Computed values

## S [Pnnm], -3% biaxial strain in the (001) plane
evGW0@r²SCAN results
theoretical minimum direct band gap: 3.722 eV

## Cs₂NaAsF₆ [Fm3̄m, no. 225]
N12-SX results
theoretical minimum direct band gap: 6.206 eV

## RuS₂ [Pnnm, no. 58]
PBEsol results
theoretical minimum direct band gap: 1.433 eV
measured: RuS2 (Pa-3): smallest direct gap = 1.85 eV

## CsSbTe₂ [R3m, no. 160], +1.2% shear, axes [0001] and [112̄0]
HSE06 results
theoretical minimum direct band gap: 1.661 eV
energy relative to the unstrained structure: 0.279 meV atom⁻¹
shearing stress (τ): 0.187 GPa

## SrO₂ [I4/mmm, no. 139], uniaxial [100] strain of -1%
PBEsol results
theoretical minimum direct band gap: 2.749 eV

## BaSr₃O₈ [Pmm2, no. 25], +3.38% shear, axes [001] and [100]
TPSS results
theoretical minimum direct band gap: 3.108 eV

## CdMg7S5Se3 [P3m1]
r²SCAN0 results
theoretical minimum direct band gap: 4.330 eV

## LiZrRhPb [F4̄3m, no. 216]
LDA (VWN) results
theoretical minimum direct band gap: 1.845 eV